When a (001)-oriented surface of PdNi$_5$Al$_6$ [C2/m, monoclinic] (12.3 Å thick film) is calculated with GGA-PBEsol, the E$_{surf}$ is 1.80 J/m^2.

When GePtS2Se2 [P2/m] is calculated with HSEsol, the calculated smallest valence-to-conduction band gap at the same k-point is 0.772 eV.